| compound | case | functional | length of the newly formed Ge–H bond in the product [angstrom] |
|---|---|---|---|
| Ge(111), with one H on each top Ge atom | etch step (*Ge)SiI3 + HF(g) → *GeH + SiI3F(g) (HF breaking the last Si-Ge back bond), 1.25 nm² cell | r2SCAN+rVV10 | 1.54 |